crystal  space group  system  functional  remark  energy of formation [eV/atom]
orthorhombic Zr$_{5}$C$_{4}$N  Immm  -  BEEF-vdW  doubtful: it includes the strain energy of another functional's geometry  -1.11
CuGe  P63/mmc  -  GGA-PBEsol  -  0.03
monoclinic Nb$_{2}$Sn$_{3}$S$_{6}$Se$_{4}$  Cm  2D slab, 1L  rev-vdW-DF2  doubtful: it includes the strain energy of another functional's geometry  -0.56
La2GaAlSi4  Amm2  -  r²SCAN  -  -0.46
orthorhombic Sc$_{3}$FeC$_{4}$  Immm  -  DFT-LDA  doubtful: it includes the strain energy of another functional's geometry  -0.56
monoclinic Ti$_{3}$Si$_{2}$Ge$_{4}$  C2  -  GGA-PBEsol  -  -0.54
Co3Pt2Ni4  C2/m  -  r²SCAN  doubtful: it includes the strain energy of another functional's geometry  -0.07
Hf5MnFe4  P4/mmm  -  GGA-PBEsol  -  -0.31
orthorhombic U$_{4}$CoPt$_{3}$Sn$_{2}$  Amm2  -  SevenNet-0 (machine-learned potential)  -  -0.52
trigonal RbSnInCl$_{6}$  P312  -  GGA-PBEsol  -  -1.34
La5GaSe4  I4/m  -  vdW-DF  doubtful: it includes the strain energy of another functional's geometry  -1.76
monoclinic ordered Zr$_{2}$Ni$_{4}$Al$_{0.5}$Ga$_{0.5}$Sb  C2/m  -  HSE  -  -0.66
orthorhombic TaV$_{4}$Ga$_{3}$  Immm  -  r2SCAN+SOC  doubtful: it includes the strain energy of another functional's geometry  -0.21
monoclinic ordered Sn$_{2}$HgSeS$_{0.5}$Te$_{1.5}$  Pm  -  DFT-LDA  doubtful: it includes the strain energy of another functional's geometry  -0.26
cubic HfNbMnCo  F-43m  -  r2SCAN+rVV10  doubtful: it includes the strain energy of another functional's geometry  -0.15
monoclinic TaAu$_{5}$  C2/m  -  r2SCAN+rVV10  -  0.01